{"formula": "orthorhombic InAgS2", "xc": "r2SCAN+rVV10", "net magnetic moment [μB/atom]": 0.00}
{"formula": "ScGaN2 (scandium gallium nitride)", "sg": "Pna21", "xc": "r2SCAN, harmonic", "top of the phonon spectrum by r2SCAN [cm⁻¹]": 746, "lowest phonon among the waves that double the cell (negative if imaginary) by r2SCAN [cm⁻¹]": 89, "ratio of the lowest phonon gap's upper edge to its lower (1 if there is no gap) by r2SCAN": 1.18, "harmonic heat capacity per volume at 298 K by r2SCAN [MJ/(m³·K)]": 2.369}
{"formula": "CuSrSbOSe2", "sg": "P21/m", "xc": "r2SCAN+rVV10", "net magnetic moment [μB/atom]": 0.00}
{"formula": "InAlTe3 (indium aluminum telluride)", "sg": "Cc", "xc": "r²SCAN", "shear modulus [GPa]": 14, "Young's modulus [GPa]": 36}
{"formula": "wurtzite-kesterite ZnAg2SiS4", "xc": "at 0 K, r2SCAN", "largest clamped Pockels coefficient r [pm/V]": 2.86, "largest clamped n³r over the permittivity along the field [pm/V]": 4.81, "clamped n³r in the best direction [pm/V]": 41.5}
{"formula": "LiBC4N4", "sg": "P-43m", "xc": "G0W0@r2SCAN, before the exciton", "calculated band gap by G0W0, before the exciton [eV]": 10.88}
{"formula": "GeAs2S6", "sg": "R3", "case": "(10-17) facet", "xc": "r2SCAN+rVV10", "remark": "may be polar", "surface energy [J/m2]": 0.25}
{"formula": "perovskite IrSrO3", "sg": "Pnma", "case": "(010) facet", "xc": "r²SCAN", "surface energy [J/m2]": 1.28}